DFT results

- oxygen vacancy with incorporated fluorine near the interface between amorphous La2O3 and the amorphous SiO2 beneath it, in the amorphous La2O3, 2.4 Å away from interface 1: HISS (remark: one site in one model; a lower structure may be missing; not checked against measurements) binding energy (positive if bound) relative to a free F atom (Fermi level at the VBM of amorphous La2O3) 3.39 eV, binding energy (positive if bound) relative to a free F atom (Fermi level at mid-gap of amorphous La2O3) 6.07 eV
- an O vacancy with added F near the interface of Al2O3 on As-terminated In0.5Ga0.5As(001), 1.8 Å into the amorphous Al2O3 from interface 1, the upper As-terminated (001) face of In0.5Ga0.5As against Al2O3: HSE06 (remark: one site in one model; not checked against measurements) binding energy (positive if bound) relative to a free F atom (charge 0 before and after) 5.69 eV, binding energy (positive if bound) relative to a free F atom (charge -1 before and after) 6.48 eV, binding energy (positive if bound) relative to a free F atom (Fermi level at the VBM of In0.5Ga0.5As) 6.24 eV, binding energy (positive if bound) relative to a free F atom (Fermi level at mid-gap of In0.5Ga0.5As) 5.98 eV, binding energy (positive if bound) relative to a free F atom (Fermi level at the CBM of In0.5Ga0.5As) 5.77 eV